| Formula | Symmetry | System | Theory | Result | lab value |
|---|---|---|---|---|---|
| MgZn5O6 | P-3m1 | -3% uniaxial strain along [11-20] | PBE | lattice parameter a 3.064 Å; c-axis lattice parameter 15.08 Å; ρ 6.194 g cm⁻³; mean NN distance 2.129 Å; shortest O–neighbor distance in the first coordination shell 2.101 Å; longest O–neighbour distance in the first coordination sphere 2.241 Å | - |
| Pb3GeSn2 | P3m1 | P = 2 GPa | r2SCAN | lattice parameter a 4.579 Å; c-axis lattice parameter 11.45 Å; ρ 7.444 g cm⁻³; mean NN distance 2.771 Å; shortest Sn–neighbor distance in the first coordination shell 2.634 Å; longest Sn–neighbour distance in the first coordination sphere 2.869 Å | - |
| RhRu9 | P-6m2 | (0001) plane strained biaxially by -2% | r2SCAN | lattice parameter a 2.653 Å; c-axis lattice parameter 21.63 Å; ρ 12.76 g cm⁻³; mean NN distance 2.635 Å; shortest Ru–neighbor distance in the first coordination shell 2.619 Å; longest Ru–neighbour distance in the first coordination sphere 2.688 Å | - |
| Bi2MnS4 | - | ultrathin sheet | PBEsol | lattice parameter a 3.880 Å; mean NN distance 2.649 Å; height difference Δz between the highest and lowest atoms 9.517 Å | - |
| Sn2GeSiO8 | Imm2 | -1.2% biaxial strain in the (001) plane | PBE | lattice parameter a 6.445 Å; b lattice parameter 6.479 Å; c-axis lattice parameter 6.087 Å; ρ 6.090 g cm⁻³; mean NN distance 1.875 Å; shortest Si–neighbor distance in the first coordination shell 1.773 Å | - |
| PbBr2 | P4_2/mnm | - | PBEsol | lattice parameter a 7.050 Å; c-axis lattice parameter 4.515 Å; ρ 5.431 g cm⁻³; mean NN distance 2.999 Å; shortest Br–neighbor distance in the first coordination shell 2.999 Å; longest Br–neighbour distance in the first coordination sphere 3.007 Å | PbBr2 (orthorhombic, Pnma): density 6.69 g/cm³ (298 K) |
| hexagonal Gd2O3 | P-3m1 | - | PBE | lattice parameter a 3.743 Å; c-axis lattice parameter 5.960 Å; ρ 8.322 g cm⁻³; mean NN distance 2.325 Å | Gd2O3 (phase not stated): density 7.41 g/cm³ (theoretical density) |
| GaInPAs | I2_12_12_1 | - | PBE | lattice parameter a 5.853 Å; b lattice parameter 5.857 Å; c-axis lattice parameter 11.63 Å; ρ 4.838 g cm⁻³; mean NN distance 2.475 Å | - |